DFT results

r²SCAN predicts that La₅PdTe₄ [#87] has a surface energy of the most stable facet and termination of 0.49 J m⁻² and a work function Φ for the most stable facet and termination of 2.97 eV.

r²SCAN predicts that CsSr₂Ir₂Si₇ [#63] has a surface energy of the most stable facet and termination of 0.04 J m⁻² and a work function Φ for the most stable facet and termination of 1.35 eV.

r²SCAN predicts that CsSc₄Se₆ [#12] has a surface energy of the most stable facet and termination of 0.24 J m⁻².

r²SCAN gives Ti₁₀Si₃B₁₇ [#63] (element: Si) a surface energy of the most stable facet and termination of 1.77 J m⁻² and a proportion of silicon on the lowest-energy crystal face as viewed from above of 80 %.

r2SCAN+rVV10 gives Y4Sb3Te [Pmmm] a surface energy of the most stable facet and termination of 0.65 J m⁻² and a work function Φ for the most stable facet and termination of 3.19 eV.

r²SCAN gives Ba₃Sc₂Cu₆Ga₂O₅ [#25] a surface energy of the most stable facet and termination of 0.40 J m⁻² and a work function Φ for the most stable facet and termination of 2.87 eV.

r²SCAN gives eta-Nb₃Cr₃C a surface energy of the most stable facet and termination of 2.39 J m⁻² and a work function Φ for the most stable facet and termination of 4.03 eV.

r²SCAN predicts that CsSc4S6 [P2/m] has a surface energy of the most stable facet and termination of 0.20 J m⁻² and a work function Φ for the most stable facet and termination of 0.78 eV.

r²SCAN gives Ba4Ti7TaAs8O4 [Pmmm] a surface energy of the most stable facet and termination of 0.69 J m⁻².

r²SCAN predicts that AcHfN₂ [#166] has a surface energy of the most stable facet and termination of 0.91 J m⁻² and a work function Φ for the most stable facet and termination of 1.82 eV.

GGA-PBEsol gives BaLa₃Cu₂₀Au₄ [#6] a surface energy of the most stable facet and termination of 1.00 J m⁻².

r²SCAN gives Cu₅Al [#189] (element: Al) a surface energy of the most stable facet and termination of 1.38 J m⁻², a work function Φ for the most stable facet and termination of 4.82 eV and a proportion of aluminum on the lowest-energy crystal face as viewed from above of 33 %.

r2SCAN+rVV10 gives CsLa₈Au₂Sn₂As₅Te₂ [#166] a surface energy of the most stable facet and termination of 0.46 J m⁻² and a work function Φ for the most stable facet and termination of 0.99 eV.

r2SCAN+rVV10 predicts that CsK₂Sc₉Te₁₂ [#162] has a surface energy of the most stable facet and termination of 0.37 J m⁻².

r²SCAN gives Ni3Cu6Ag2Au2Al6 [I4/mmm] a surface energy of the most stable facet and termination of 1.02 J m⁻².

r²SCAN gives Y₅TaN₆ [#15] a surface energy of the most stable facet and termination of 1.39 J m⁻².